Calculated properties

amorphous HfO$_{2}$ with 6.7 OH/nm², reaction SiCl4 → SiCl3* + Cl*, 1.19 nm² cell by r²SCAN+rVV10 (remark: one patch of a glass that a learned potential made) => Bader atomic charge of the Hf atom taking part in the reaction, at the transition state 2.72 e, Bader atomic charge of the O atom taking part in the reaction, at the transition state -1.42 e, Bader atomic charge of the Si atom taking part in the reaction, at the transition state 3.12 e, Bader atomic charge of the Cl atom taking part in the reaction, at the transition state -0.75 e